Computed values

With r2SCAN+rVV10, we obtain for Ba3Se2S (P-3m1) (at 300 K) a frequency below which heat is carried (50%) of 53 cm-1 and a frequency below which heat is carried (90%) of 91 cm-1. Calculations on Cs2MnSnTe4 (Fddd, No. 70) (T = 300 K) with r2SCAN+rVV10 yield a lattice thermal conductivity of 0.46 W/(m K), an isotopically pure lattice thermal conductivity of 0.47 W/(m K), a lattice thermal conductivity in 100 nm grains of 0.40 W/(m K), a lattice thermal diffusivity of 0.47 mm²/s, an isochoric heat capacity of 0.99 MJ/(m³ K) and a heat capacity weighted anharmonic linewidth percent of frequency of 3.4. Calculations on Cu2BeGeSe4 (I-42m) with r²SCAN yield a rms displacement at 298 K (Se, c) of 0.089 Å and a rms displacement at 298 K (Se, perpendicular to c) of 0.091 Å. With r²SCAN, we obtain for Li6Gd(BO3)3 (lithium gadolinium borate) (P2_1/c, No. 14) (T = 300 K) a lattice thermal conductivity within one 100 nm grain (a) of 1.4 W/(m K), a lattice thermal conductivity within one 100 nm grain (b) of 1.8 W/(m K) and a lattice thermal conductivity within one 100 nm grain (c) of 1.6 W/(m K). With r2SCAN + SOC, we obtain for electron carriers in Y2MgZrO6 (P2_1/c, No. 14) a Seebeck coefficient at 300 K (doping 1e+18 per cm³) of -536 μV/K, a Seebeck coefficient at 300 K (doping 1e+19 per cm³) of -340 μV/K, a Seebeck coefficient at 300 K (doping 1e+20 per cm³) of -158 μV/K and a Seebeck coefficient at 300 K (doping 1e+21 per cm³) of -42 μV/K. With HSE06, we obtain for CdZnS2 (P3m1, No. 156) an electronic permittivity of 5.14, a refractive index of 2.27, a birefringence of 0.048, a reflectance below the gap of 0.150 and an electronic polarisability of 12.4 Å³ per formula unit. Calculations on holes in HgCd2O3 (Imm2, No. 44) with r2SCAN + SOC (remark: The undoped crystal's own electrons and holes change the coefficient by 10 μV/K or more up to 10²⁰ per cm³ at 300 K, up to 10²⁰ at 600 K and up to 10²¹ at 900 K, and the second set's often at heavier doping and lower temperature too. Those values, of which some even have their sign reversed, hang on the gap, and on giving electrons and holes the same relaxation time. r2SCAN usually makes a gap too narrow. HSE06 gives these bands a gap of 0.29 eV) yield a Seebeck coefficient at 600 K (doping 1e+18 per cm³) of -62 μV/K, a Seebeck coefficient at 600 K (doping 1e+19 per cm³) of -51 μV/K, a Seebeck coefficient at 600 K (doping 1e+20 per cm³) of 86 μV/K and a Seebeck coefficient at 600 K (doping 1e+21 per cm³) of 170 μV/K. Calculations on holes in SrZrO3 (strontium zirconate) (Pnma, No. 62) with HSE06 + SOC yield a Seebeck coefficient at 300 K (doping 1e+18 per cm³) of 791 μV/K, a Seebeck coefficient at 300 K (doping 1e+19 per cm³) of 593 μV/K, a Seebeck coefficient at 300 K (doping 1e+20 per cm³) of 395 μV/K and a Seebeck coefficient at 300 K (doping 1e+21 per cm³) of 201 μV/K. With r²SCAN, we obtain for K2SnO2 (P2_12_12_1, No. 19) a percent change of axes for 1 percent of volume (a) of 0.33, a percent change of axes for 1 percent of volume (b) of 0.25 and a percent change of axes for 1 percent of volume (c) of 0.42. Calculations on electron carriers in PdGeS3 (C2/m, No. 12) with HSE06 + SOC yield a Seebeck coefficient at 600 K (doping 1e+18 per cm³) of -607 μV/K, a Seebeck coefficient at 600 K (doping 1e+19 per cm³) of -410 μV/K, a Seebeck coefficient at 600 K (doping 1e+20 per cm³) of -224 μV/K and a Seebeck coefficient at 600 K (doping 1e+21 per cm³) of -97 μV/K. Calculations on LiSrSbS3 (P21/c) (at 300 K) with r²SCAN yield a median free path (heat carriers) of 17 nm, a median speed (heat carriers) of 1.8 km/s and a median lifetime (heat carriers) of 9.2 ps. Calculations on Bi4Si3O12 (bismuth orthosilicate) (I-43d, No. 220) (T = 600 K) with r²SCAN yield a lattice thermal conductivity of 1.5 W/(m K), an isotopically pure lattice thermal conductivity of 1.5 W/(m K), a lattice thermal conductivity in 100 nm grains of 1.2 W/(m K), a lattice thermal diffusivity of 0.58 mm²/s, an isochoric heat capacity of 2.58 MJ/(m³ K) and a heat capacity weighted anharmonic linewidth percent of frequency of 5.2.